Simulation summary

| Compound | Space group | System | Method | Remark | Result |
|---|---|---|---|---|---|
| hexagonal Ti2ZnAl3 | P6_3/mmc | (10-10) surface plane, film thickness 13.3 Å | HSE06 hybrid DFT | - | N(E) within ~0.2 eV of EF 0.472 states/eV per atom |
| orthorhombic La3Ni2Si3 | Cmcm | (010) surface plane, film thickness 10.9 Å | DFT-LDA | - | N(E) within ~0.2 eV of EF 0.663 states/eV per atom |
| hexagonal MgLaRu | P-62m | (10-10) surface plane, film thickness 18.8 Å | MGGAC | - | N(E) within ~0.2 eV of EF 0.449 states/eV per atom |
| orthorhombic HfZrSn | Pnma | (010) surface plane, film thickness 9.6 Å | HSE06 hybrid DFT | - | N(E) within ~0.2 eV of EF 0.866 states/eV per atom |
| YScIrZn | - | (110) film, about 10 Å thick, with Lu for the outermost Sc | GGA-PBEsol | - | N(E) within ~0.2 eV of EF 0.768 states/eV per atom |
| monoclinic MnNb2S6 | C2/m | - | DFT-LDA | not the ground state | N(E) within ~0.2 eV of EF 0.351 states/eV per atom; spin polarization near the Fermi level -52.22 %; maximum local spin moment 3.018 μ_B |
| Ti2Ge | I4/mcm | (101) surface, 7.8 Å film | HISS | - | N(E) within ~0.2 eV of EF 0.400 states/eV per atom |
| monoclinic V2MoS6 | C2/m | - | r2SCAN+D3(BJ) | - | N(E) within ~0.2 eV of EF 0.365 states/eV per atom |
| rhombohedral Co3Ag3Cu | R3m | - | r2SCAN meta-GGA | - | N(E) within ~0.2 eV of EF 0.507 states/eV per atom; spin polarization near the Fermi level -48.24 %; maximum local spin moment 2.061 μ_B |
| tetragonal SrLa3Zn2 | P4/mmm | - | HSE06 hybrid DFT | - | N(E) within ~0.2 eV of EF 1.004 states/eV per atom |
| Y2HfGa2 | - | thin (100)-oriented layer, slab thickness of about 14 Å, indexed in the ordered cell, Ga atoms nearest the surface replaced with Pb | HSE03 | - | N(E) within ~0.2 eV of EF 0.874 states/eV per atom |
| SrZrPt2 | P4/mmm | (110) surface, 12.0 Å film | r2SCAN+SOC | - | N(E) within ~0.2 eV of EF 0.615 states/eV per atom |